First-principles data

Formula, Symmetry, Case, Theory, Result
Ag₁₅Cd₄O₂₀ (100) surface, P4/m, -, r2SCAN, surface energy 0.53 J/m2
Lu₂Mg₂Si₂Te, R3̄m, -, r²SCAN+rVV10, magnetic moment 0.00 μB/atom
SrRuSi, P4/nmm, -, r²SCAN+rVV10, volume 23.0 Å³ per atom
Zr₆Ga₂C, P2₁/c, interstitial He (Heᵢ), r2SCAN, binding energy (BE) of one additional He atom -1.62 eV; volume change on inserting one He atom 3.5 Å3; Δμ_tot of the cell upon incorporation of a single He atom -2.82 Bohr magnetons
Ba₅Nb₂O₉(O₂), C2/c, -, HSE06, calculated smallest valence-to-conduction band separation at the same k-point 4.23 eV; calculated E_gap with SO coupling 4.22 eV
FeIn₃₁O₄₈, R3̄, -, r2SCAN, calculated density 6.99 g/cm³; E_compound − E_competing phases 7 meV/atom; cohesive energy 4.53 eV per atom
2H-WSe₂, P6₃/mmc, -, "the study of doping limits (r²SCAN+rVV10, against HSE06's band edges)", n-type doping limit (E_CBM − EF) -1.04 eV; EF − EV at the p-type doping limit -2.03 eV; minimum of the electron and hole doping limits -2.03 eV
cinnabar-type HgSe, -, -, G0W0@r²SCAN (with r²SCAN's spin-orbit coupling added), "calculated ΔEg (direct minus fundamental, SOC-corrected G0W0) 0.05 eV"